DFT results

Crystal & Symmetry & Case & Theory & Remark & Result \\
\hline
NiV$_{5}$ & C2/m, no. 12 & Ta$_\text{V}$ (site 1 of 3), 1 in every 20 substituted & hybrid DFT (HSE06) & - & DOS within ~0.4 eV of E$_{F}$ 0.757 states/eV per atom \\
Rh$_{2}$FeS$_{4}$ & I4$_{1}$/amd, no. 141 & v$_\text{Rh}^{0}$, supercell size: 28 atoms & hybrid DFT (HSE06) & - & DOS within ~0.4 eV of E$_{F}$ 0.349 states/eV per atom \\
Ti$_{2}$ZrC$_{3}$ & I4/mmm, no. 139 & - & hybrid DFT (HSE06) & - & DOS within ~0.4 eV of E$_{F}$ 0.101 states/eV per atom \\
Bi$_{2}$InSr & P4/mmm, no. 123 & O$_\text{i}^{0}$, supercell size: 32 atoms & GAM & - & DOS within ~0.4 eV of E$_{F}$ 0.493 states/eV per atom \\
Rh$_{2}$Pu & Fd$\bar{3}$m, no. 227 & - & TM & doubtful: the cells may be in different spin or electronic states, so their differences needn't come from the stated change & DOS within ~0.4 eV of E$_{F}$ 2.129 states/eV per atom; spin polarization ratio near the Fermi energy 77.01 %; maximum spin magnetic moment on a single atom 5.055 Bohr magnetons \\
TiCu2Ga & Fm-3m & Pt substituting for Cu, 1 in 16 & DFT (PBEsol) & - & DOS within ~0.4 eV of E$_{F}$ 0.416 states/eV per atom \\
PdGeSe$_{4}$ & P$\bar{1}$, no. 2 & Sb$_\text{Ge}$, 1 in every 6 substituted & r²SCAN+D3(BJ) & - & DOS within ~0.4 eV of E$_{F}$ 0.312 states/eV per atom \\
AlB2-type VB2 & P6/mmm & Co substituting for V, 25% Co & revTPSS & - & DOS within ~0.4 eV of E$_{F}$ 0.459 states/eV per atom \\
Al$_{2}$Co$_{4}$NbTi & P$\bar{4}$m2, no. 115 & Zr$_\text{Ti}$, 1 in every 4 substituted & HSE12s & - & DOS within ~0.4 eV of E$_{F}$ 0.572 states/eV per atom \\
PdCuZn2 & P4/mmm & Ag substituting for Pd, 1 in 8 & BEEF-vdW & - & DOS within ~0.4 eV of E$_{F}$ 0.323 states/eV per atom \\
ordered Hf$_{0.5}$Zr$_{0.5}$As$_{0.5}$P$_{0.5}$ & P$\bar{6}$m2, no. 187 & Cl$_\text{P}$, 1 in every 8 substituted & hybrid DFT (HSE06) & - & DOS within ~0.4 eV of E$_{F}$ 0.262 states/eV per atom \\
AlGa$_{2}$Sr & Pnma, no. 62 & Si$_\text{Al}$, 1 in every 8 substituted & DFT (r2SCAN) & - & DOS within ~0.4 eV of E$_{F}$ 0.259 states/eV per atom \\
CuAg$_{2}$NiO$_{4}$ & P2/m, no. 10 & Fe$_\text{Ni}$, 1 in every 4 substituted & hybrid DFT (HSE06) & - & DOS within ~0.4 eV of E$_{F}$ 0.005 states/eV per atom; total spin magnetic moment of the cell 6 Bohr magnetons; maximum spin magnetic moment on a single atom 1.945 Bohr magnetons \\
Pt5Se9Te & P1 & - & DFT (r2SCAN) & - & DOS within ~0.4 eV of E$_{F}$ 0.250 states/eV per atom \\
Ni$_{2}$CeP$_{2}$ & I4/mmm, no. 139 & - & DFT (PBEsol) & doubtful: the average over energy may be far from the value at the Fermi level itself, and can even change the other way & DOS within ~0.4 eV of E$_{F}$ 1.608 states/eV per atom \\
Pd$_{8}$Sc$_{2}$Te & P4/mmm, no. 123 & H$_\text{i}^{0}$, supercell size: 33 atoms & r²SCAN+SOC & - & DOS within ~0.4 eV of E$_{F}$ 0.268 states/eV per atom \\
Zr$_{5}$Sb$_{3}$Se & P6$_{3}$/mcm, no. 193 & Bi$_\text{Sb}$, 1 in every 12 substituted & DFT-LDA & - & DOS within ~0.4 eV of E$_{F}$ 0.606 states/eV per atom \\
CrMoW$_{2}$C$_{3}$N & P1, no. 1 & - & hybrid DFT (HSE06) & - & DOS within ~0.4 eV of E$_{F}$ 0.204 states/eV per atom \\
Ba3Zn4Ga2 & C2/m & neutral Zn vacancy (next to 2 Ga and 1 Zn), 27-atom cell & DFT (r2SCAN) & - & DOS within ~0.4 eV of E$_{F}$ 0.800 states/eV per atom \\
GaZn$_{2}$Ag & R3m, no. 160 & In$_\text{Zn}$ (site 1 of 2), 5.56% In doping & DFT (PBEsol) & - & DOS within ~0.4 eV of E$_{F}$ 0.280 states/eV per atom \\
ZrSb & Cmcm, no. 63 & H$_\text{i}^{0}$, supercell size: 36 atoms & SOGGA & - & DOS within ~0.4 eV of E$_{F}$ 0.585 states/eV per atom \\
6R-tantalum disulfide & - & F$_\text{S}$ (site 4 of 4), 1 in every 16 substituted & optB88-vdW & - & DOS within ~0.4 eV of E$_{F}$ 0.548 states/eV per atom \\
Cu$_{5}$Y$_{4}$La & P4/mmm, no. 123 & - & r²SCAN+SOC & - & DOS within ~0.4 eV of E$_{F}$ 0.692 states/eV per atom \\
HfY$_{2}$CaP$_{4}$ & P2/m, no. 10 & v$_\text{Ca}^{0}$, supercell size: 32 atoms & DFT (PBEsol) & - & DOS within ~0.4 eV of E$_{F}$ 0.304 states/eV per atom \\
PtHf$_{6}$Ge$_{2}$ & P31m, no. 157 & Ag$_\text{Pt}$, 1 in every 6 substituted & DFT (r2SCAN) & - & DOS within ~0.4 eV of E$_{F}$ 0.770 states/eV per atom \\
Al$_{3}$Pt$_{4}$La$_{2}$Si & P$\bar{4}$m2, no. 115 & Ni$_\text{Pt}$ (site 1 of 3), 1 in every 16 substituted & r²SCAN+rVV10 & - & DOS within ~0.4 eV of E$_{F}$ 0.569 states/eV per atom \\
IrCr$_{2}$ & Fd$\bar{3}$m, no. 227 & - & LAK & - & DOS within ~0.4 eV of E$_{F}$ 0.708 states/eV per atom \\
NbB$_{3}$ & C2/c, no. 15 & - & r²SCAN+rVV10+SOC & - & DOS within ~0.4 eV of E$_{F}$ 0.234 states/eV per atom \\
Si8CGe7 & Pm & - & r²SCAN+D3(BJ) & - & DOS within ~0.4 eV of E$_{F}$ 0.056 states/eV per atom \\
Pb$_{2}$Na$_{3}$Cl$_{8}$ & P$\bar{1}$, no. 2 & - & DFT (r2SCAN) & - & DOS within ~0.4 eV of E$_{F}$ 0.282 states/eV per atom \\
IrSc$_{3}$Y$_{3}$Te$_{2}$ & P31m, no. 157 & - & hybrid DFT (HSE06) & - & DOS within ~0.4 eV of E$_{F}$ 0.695 states/eV per atom \\
Cu$_{3}$Y$_{2}$Si & Fmmm, no. 69 & v$_\text{Cu}^{0}$ (site 1 of 2), supercell size: 36 atoms & DFT (PBEsol) & - & DOS within ~0.4 eV of E$_{F}$ 0.609 states/eV per atom \\